Computed values

compound	symmetry	system	theory	remark	DOS near EF (about ±0.4 eV) [states/eV per atom]
TiNb₂Mo₅	No. 139	Mo-site Cr (Cr_Mo) (next to 2 Mo, 4 Nb and 2 Ti), 10% Cr-doped	HSE06 hybrid DFT	doubtful: the k-mesh, or the interpolation on it, may be too coarse	0.687
Sr₂Pt₃AuGe₄	No. 115	Au-site In (In_Au), 1 of 4 replaced	WC	-	0.439